DFT results

We ran PET-OMAD-S (machine-learned potential) on AlGaO₄Zn in Imma (+0.5% biaxial strain in the (001) plane) and found that its ΔE vs. the undeformed cell is 0.381 meV per atom and its average in-plane stress (tensile positive) is 1.239 GPa.
When BrIn₂N in R3m (at 1 GPa) is calculated with MACE-MPA-0 (machine-learned potential), the volume is 24.5 Å^3/atom.
When Al₅BIn₂N₈ in P3m1 is calculated with optB88-vdW, the CBM effective mass is 0.31 m₀.
When LiSrTiH6 in F-43m (-3% uniaxial strain along [111], other dimensions held) is calculated with HSE06, the net magnetic moment μ is 0.11 μ_B/atom.
We ran PBEsol on Al₂GaInO₆ in R3 (-3.6% biaxial strain in the (0001) plane) and found that its ΔE vs. the undeformed cell is 42.08 meV per atom and its average in-plane stress (tensile positive) is -19.69 GPa.
When ZnAl6SnN8 in Pm (-3% uniaxial strain along [010]) is calculated with PBE, the lattice parameter a is 5.193 angstrom, the length of lattice vector b is 6.182 angstrom, the cell length c is 5.590 angstrom, the density is 4.239 g/cc, the nearest-neighbor distance averaged over all atoms is 1.902 angstrom and the shortest Al nearest-neighbour distance is 1.857 angstrom.
When ordered In₀.₇₅Ga₀.₂₅Se in P3m1 (-2% uniaxial strain along [1-100]) is calculated with PBE+D3(BJ), the lattice parameter a is 3.910 angstrom, the cell length c is 16.66 angstrom, the density is 5.426 g/cc, the nearest-neighbor distance averaged over all atoms is 2.604 angstrom, the shortest Ga nearest-neighbour distance is 2.516 angstrom and the longest Ga–neighbour distance in the first coordination sphere is 2.625 angstrom.
When C₃Pb₂Si₃Sn₂ in R3m is calculated with LDA, the average DOS within approximately ±0.2 eV of the Fermi level is 0.329 states/eV per atom.
We ran LDA on AlGaO₆Sc₂ in P-6m2 (at 8 GPa) and found that its calculated minimum direct energy gap is 3.807 eV.
We ran optB88-vdW on Hf₃N₆Nb₂Zr in P3m1 (+2.4% biaxial strain in the (0001) plane, other dimensions held) and found that its average DOS within approximately ±0.4 eV of the Fermi level is 0.393 states/eV per atom.
When HfN₃Nb₂ in P-3m1 is calculated with MS2, the calculated VBM–CBM gap is 0.00 eV.
We ran r2SCAN on Co₂NiSi₂V in Pmc2₁ (+2.4% biaxial strain in the (001) plane) and found that its average DOS within approximately ±0.4 eV of the Fermi level is 0.674 states/eV per atom, its near-E_F spin polarization is 11.01 % and its largest local magnetic moment (spin contribution) is 1.315 μ_B.